* monoclinic hafnium dioxide (space group P2_1/c, No. 14), Na on the Hf site (Na_Hf), spin state with total moment 0 μB for defect charge -1 and 1 μB for defect charge -2: HISS (remark: one charge is never the lowest (negative U); this method missed its lab check) transition level above valence band (-1/-2) 2.16 eV, transition level below conduction band (-1/-2) 4.42 eV